First-principles data

HSE06 hybrid DFT gives Zn₆S₂Te₃Se (Cm, No. 8) a computed E_g of 1.4 eV. MACE-MPA-0 (machine-learned potential) predicts that ZnHg₂BeTe₄ (Pmm2, No. 25) has a wavenumber of the lowest-lying optical phonon at the Brillouin zone centre (negative if imaginary) of 27.22 cm⁻¹. r2SCAN+rVV10 predicts that Fe₂Sr₂OS₂Cl₂ (I4/mmm, No. 139) (uniaxially strained by +2% along [001]) has a total magnetic moment per atom of 0.9 μB per atom. rVV10 predicts that copper aluminum ditelluride (CuAlTe₂) (Pm, No. 6) (at 1 GPa) (remark: without LO-TO splitting) has an ω_max(Γ) of 326 cm⁻¹. TASK gives silver metaborate (AgBO₂) (C2/m, No. 12) a computed min. direct gap of 2.815 eV. DFT-LDA gives SnInPdMg (P3m1, No. 156) a ΔH_f of -0.4 eV atom⁻¹. rVV10 predicts that Sn₂Si₃Se₆ (C2, No. 5) (remark: doubtful: it includes the strain energy of another functional's geometry) has a ΔH_f of -0.1 eV atom⁻¹. PET-OMat-S (machine-learned potential) predicts that SnCuZr₆ (Pm3̄, No. 200) has a cell volume per atom of 21 Å^3/atom.